formula	space group	case	functional	remark	result
Y₂BiSbO₈	No. 65	-	PBEsol	-	electron band mass 0.28 m_0
ordered Ba₀.₅Ca₀.₅PdO₃	No. 38	-	HSE06	-	theoretical minimum direct energy gap 2.091 eV
WCo	No. 51	+0.75% biaxial strain in the (001) plane	r2SCAN	-	softest optical mode frequency at q = 0 (negative if unstable) 63.98 cm-1
Mg₂Hg₄TeSe₅	No. 8	-	HSE06	-	volume 29.4 Å³ per atom
RbAlF₄	No. 123	-	BEEF-vdW	-	enthalpy of formation -3.48 eV/atom
Hf₂CuSn	No. 123	-	r2SCAN	-	basal-plane resistivity scaling figure of merit (ρ0λ) 10.54 10⁻¹⁶ Ω m²; out-of-plane (c-axis) ρλ product 13.16 10⁻¹⁶ Ω m²
ordered YOBr₀.₅I₀.₅	No. 99	+4.5% shear strain between [110] and [001]	r2SCAN+D3(BJ)	without LO-TO splitting	highest-frequency Γ mode without LO–TO splitting 531 cm-1
Si3C	P-3m1	+3% uniaxial strain along [11-20]	PBEsol	without LO-TO splitting	highest-frequency Γ mode without LO–TO splitting 735 cm-1
HfTi₂Mo	No. 71	-	r2SCAN	-	crystal density 8.566 g/cc; mean nearest-neighbour (NN) spacing 2.682 angstrom; lattice parameter a 3.246 angstrom; lattice parameter b 4.718 angstrom; c 9.371 angstrom; mean bond length between the Mo site and its 8 nearest neighbours 2.742 angstrom
Pb2Mn2S3Te	Pm	-	MACE-MPA-0 (machine-learned potential)	not the ground state	volume 29.0 Å³ per atom
AlSiCN	No. 156	-	PBEsol	-	softest optical mode frequency at q = 0 (negative if unstable) 242.2 cm-1; directionally averaged lattice thermal conductivity κL at 300 K 292.0 W/m·K; in-plane (⊥ c) lattice thermal conductivity at 300 K 326.5 W/m·K; lattice thermal conductivity parallel to c (300 K) 223.2 W/m·K; average lattice thermal conductivity of the isotopically pure crystal at 300 K 301.0 W/m·K
CsNdS2	P63/mmc	+3% biaxial strain in the (0001) plane, other dimensions held	r2SCAN	-	net magnetization 0.75 Bohr magnetons per atom
LiYPdSi	F-43m	-	SevenNet-0 (machine-learned potential)	-	compression modulus 89 GPa
Y₂In₂S	No. 166	+1% biaxial strain in the (0001) plane	PBEsol	-	volume 25.8 Å³ per atom
Ta₂VN₃	No. 8	-	HSE06	-	electronic density of states near the Fermi level (within about 0.2 eV) 0.037 states/eV per atom
ZrSn₂Te₆	No. 162	-	BEEF-vdW	doubtful: it relaxed to a cell whose proportions differ from the given one's by over 8%	volume 34.2 Å³ per atom